Ge substituting for Ga near the a-Al₂O₃/a-InGa₃Zn₂O₈ interface (z = 0.6 Å into a-InGa₃Zn₂O₈ (z = 0 at interface 1), bonding neighbors: 4 O) was studied in HSE06 hybrid DFT (remark: one site in one model; this method missed its lab check), where its effective Hubbard correlation energy U of the defect at charge 0 equals -1.30 eV.